{"formula": "Ag-In-Bi compound Ag3In3Bi2", "sg": "Pm", "case": "under biaxial strain of +1% in the (001) plane", "xc": "revPBE", "D(E) averaged from about 0.2 eV below to about 0.2 eV above EF [states/eV per atom]": 0.389}